Calculated properties

crystal & system & functional & remark & result \\
\hline
isolated slab with 6 metal-atom layers built from bulk P42/nmc ZrO$_{2}$ in the (101) orientation & indexed on a 3.6 × 3.6 × 5.2 Å cell, bare, doped with 1 Ge for Zr per 45 Å² cell, dopants in the middle layers & one-shot HSE06 on r2SCAN+rVV10 orbitals and geometries & not checked against measurements & E$_{sol}$ (from rutile GeO$_{2}$, releasing m-ZrO$_{2}$) 0.226 eV per Ge \\
isolated slab with 6 metal-atom layers built from bulk P42/nmc Hf$_{0.5}$Zr$_{0.5}$O$_{2}$ in the (101) orientation & indexed on a 3.6 × 3.6 × 5.2 Å cell, Hf and Zr in alternate planes, bare, doped with 1 Ge for Hf per 45 Å² cell, dopants in the middle layers & one-shot HSE06 on r2SCAN+rVV10 orbitals and geometries & not checked against measurements & E$_{sol}$ (from rutile GeO$_{2}$, releasing m-HfO$_{2}$) 0.104 eV per Ge \\